Computed values

MACE-MPA-0 (machine-learned potential) run on tetragonal Ag5 In1 Zn1 in P4/mmm, neutral Zn vacancy (V(Zn)), 28-atom cell, from the pure elements finished: formation energy = 0.64 eV
GAM run on hexagonal Hf1 N6 Nb3 Ta2 in P-6m2, neutral Hf antisite on the Ta site (Hf(Ta)), 48-atom cell, from the pure elements (remark: doubtful: it includes the strain energy of another functional's geometry) finished: formation energy = -1.07 eV
hybrid DFT (HSE06) run on TiAu9 in C2/m, neutral Ti-on-Au antisite (site 2 of 5), 30-atom cell, Au-rich (remark: doubtful: it includes the strain energy of another functional's geometry) finished: formation energy = -0.08 eV
DFT (r2SCAN) run on hexagonal In3 Te3 Y10 in P-62m, neutral Te antisite on the Y site (Te(Y)) (next to 3 In, 2 Te and 10 Y), 32-atom cell, from the pure elements finished: formation energy = 0.85 eV